[DFT (PBEsol)] AuTi3H3 (Pm-3n), neutral Ti-on-Au antisite (Ti_Au), 28-site supercell: DOS near EF (about ±0.4 eV) = 0.537 states/eV per atom
[r2SCAN+SOC] RhNb3 (P4/mmm), Ti on the Nb site (Ti_Nb) (next to 8 Nb), 1/24 substitution: DOS near EF (about ±0.4 eV) = 0.877 states/eV per atom
[MGGAC] Al2Hf8C3N3 (P-3m1), neutral N-on-C antisite (N_C) (site 1 of 2), 48-site supercell: DOS near EF (about ±0.4 eV) = 0.257 states/eV per atom
[HSE12s] SnNiCuAg (Ama2), Pd on the Cu site (Pd_Cu), 1/8 substitution: DOS near EF (about ±0.4 eV) = 0.302 states/eV per atom